Computed values

t-HfO2:Cd (P42/nmc) with 3.12% Cd on the cation sublattice and 1.56% charge-compensating V_O on the O sublattice (σ = 0, single SQS configuration, Hf31CdO63) was studied in r2SCAN+rVV10, where its effective coordination number around Cd equals 6.1, its average bond length of Cd equals 2.297 Å, its effective coordination number around Hf equals 6.5, its average bond length of Hf equals 2.132 Å, its effective coordination number around O equals 3.3 and its average bond length of O equals 2.135 Å.